DFT results

Formula  Case  Method  Remark  C_Q (e²qQ/h) of ⁷¹Ga [MHz]  η$_{Q}$
amorphous InGaZnO4  Ga atom (with a share of the trapped electrons; neighbours O at 1.89, 1.90 and 1.95 Å; nearest metal Zn at 2.50 Å; 1.47 Å from the defect) at an O vacancy (charge 0; the missing O was bonded to 1 Ga and 2 Zn; nearest metals Ga at 1.5 Å, Zn at 1.5 Å, Zn at 2.2 Å, Ga at 3.2 Å and Ga at 3.6 Å)  HSE06 on r2SCAN geometries  such values missed their lab check; a learned potential made the glass  -20.0  0.44